Compound & Space group & Method & Result \\
\hline
Ba$_{2}$PuTiO$_{6}$ & Fm$\bar{3}$m & HSE & calculated E$_{g}$ 3.43 eV \\
Ba$_{2}$ZnGe$_{2}$ & C2/m & r²SCAN & N(E$_{F}$) 0.040 per eV per atom \\
C$_{12}$H$_{12}$FeN$_{10}$O$_{2}$ & P2$_{1}$/c & r²SCAN+rVV10 shifted to the HSE06 gap & refractive index at 32° from [001] at a wavelength of 589 nm 1.55; refractive index along the b axis at 589 nm 2.10; refractive index for 589 nm light polarised at an angle of 23° to the a-axis 2.24 \\
Ca$_{2}$Y$_{2}$Rh$_{3}$ & R$\bar{3}$m & r²SCAN & real relative permittivity (n² − k²) at 633 nm -6.2; optical dielectric constant (imaginary part, 633 nm) 12 \\
La$_{4}$Pd$_{3}$Au$_{5}$ & Pm & r²SCAN & Au 5d PDOS per atom integrated over occupied states 9.6; normalized first moment of the occupied Au 5d projected density of states about E$_{F}$ -4.68 eV \\
ZrCuGeP & P4/nmm & r²SCAN & Zr 4d PDOS per atom integrated over occupied states 3.2; normalized first moment of the occupied Zr 4d projected density of states about E$_{F}$ -3.24 eV; Cu 3d PDOS per atom integrated over occupied states 9.7; normalized first moment of the occupied Cu 3d projected density of states about E$_{F}$ -4.08 eV; Ge 4s PDOS per atom integrated over occupied states 1.3; normalized first moment of the occupied Ge 4s projected density of states about E$_{F}$ -9.16 eV \\
Sc$_{3}$CoPd & Fmmm & r²SCAN & real relative permittivity (n² − k²) at 633 nm 2.4; optical dielectric constant (imaginary part, 633 nm) 16 \\
CoAuTe$_{4}$ & P2/m & HSE & size of the largest magnetic moment inside any cobalt atomic sphere 0.80 μ_B; size of the largest magnetic moment inside any tellurium atomic sphere 0.11 μ_B \\
LaPtIn & Pnma & r²SCAN & La 5d PDOS at E$_{F}$ (states/eV/La atom) 0.68; La 4f PDOS at E$_{F}$ (states/eV/La atom) 0.081; Pt 5d PDOS at E$_{F}$ (states/eV/Pt atom) 0.15; In 5s PDOS at E$_{F}$ (states/eV/In atom) 0.048; In 5p PDOS at E$_{F}$ (states/eV/In atom) 0.38 \\
LaInIrO$_{6}$ & P$\bar{3}$1c & r²SCAN & mean local plus induced spin moment per Ir atom 2.83 μ_B \\
Ba$_{6}$PtIn$_{2}$O & Fm$\bar{3}$m & r²SCAN & magnitude of m$_{s}$(In) with SOC 0.32 μ_B; net μ$_{spin}$ (SOC) 1.49 μB per formula unit \\
MgVO$_{3}$ & Pnma & r²SCAN+U & energy separation to the next valence band of the same spin 0.00 eV \\